monoclinic ZrO2 in P21/c, Ge on Zr's site, charge +1, spin 1/2, about C1 symmetry, nucleus: Zr with 7 O at 2.02 to 2.29 Å, 2.14 Å from the atom with the most spin | r²SCAN on HSE06 geometries (remark: the isotropic part is numerically unsure by about 3 MHz; the isotropic part lacks core polarization; in a test radical the isotropic part was over 25% off the all-electron value) | isotropic ⁹¹Zr hyperfine coupling a 11.2 MHz